With SevenNet-l3i5 (machine-learned potential), we obtain for the (001) surface of Sr2CuO3 (space group Immm) (6.3 Å film) a surface energy of 0.60 J m-2.
Calculations on an orthorhombic PtSi(010) slab (7.2 Å slab) with SevenNet-l3i5 (machine-learned potential) yield a surface energy of 1.21 J m-2.
Calculations on a monoclinic Zr2TiNbN4(010) slab (space group C2/m, #12) (7.9 Å slab) with PET-MAD-S 1.6 (machine-learned potential) yield a surface energy of 2.68 J m-2.
Calculations on the (11-20) surface of TiCrC2 (space group R-3m) (5.9 Å film) with MACE-MPA-0 (machine-learned potential) yield a surface energy of 2.76 J m-2.
With PBEsol, we obtain for a m-HfO2(010) slab (5.2 Å slab) a surface energy of 2.69 J m-2.
With rigid-ion Morse (force field), we obtain for the (001) surface of anatase-type SnO2 (space group I41/amd) (20.8 Å film) a surface energy of 1.45 J m-2.
With WC, we obtain for the (100) surface of Ga3AsSb2 (space group Imm2) (8.4 Å film) (remark: doubtful: it includes the strain energy of another functional's geometry) a surface energy of 0.58 J m-2.
Calculations on a monoclinic ordered Sc0.25Al0.75N(010) slab (space group Cm, #8) (8.0 Å slab) with PBEsol yield a surface energy of 1.88 J m-2.
With PBEsol, we obtain for a rhombohedral MgCdSSe(11-20) slab (space group R3m, #160) (4.2 Å slab) a surface energy of 0.40 J m-2.
Calculations on an orthorhombic TiNiGe2(110) slab (space group Pmn21, #31) (9.8 Å slab) with PBEsol (remark: doubtful: it includes the strain energy of another functional's geometry) yield a surface energy of 0.91 J m-2.
Calculations on the (010) surface of In2Ga2P3Bi (space group Cm) (10.2 Å film) with PBEsol yield a surface energy of 0.48 J m-2.
With r2SCAN, we obtain for a monoclinic CoPdSi2(100) slab (space group P21, #4) (13.9 Å slab) (remark: doubtful: it includes the strain energy of another functional's geometry) a surface energy of 0.98 J m-2.
Calculations on a hexagonal TaC(10-10) slab (space group P63mc, #186) (5.9 Å slab) with PBEsol yield a surface energy of 2.23 J m-2. In experiments on TaC (phase not stated), the mean surface energy is 1.29 J/m² (1373 K).
With PBE, we obtain for the (001) surface of NiO (space group Fm-3m) (8.4 Å film) (remark: not the ground state; doubtful) a surface energy of 0.61 J m-2.
With LDA, we obtain for a trigonal ordered CdSe0.5Te0.5(11-20) slab (space group P3m1, #156) (6.7 Å slab) a surface energy of 0.34 J m-2.
With PBEsol, we obtain for the (11-20) surface of MoSi3C4 (space group P3m1) (7.7 Å film) a surface energy of 2.46 J m-2.